crystal; space group; method; remark; bulk modulus B [GPa]
triclinic Zr₇As₄O₈; P1̄, triclinic; SevenNet-l3i5 (machine-learned potential); doubtful: it relaxed to a cell whose proportions differ from the given one's by over 8%; 90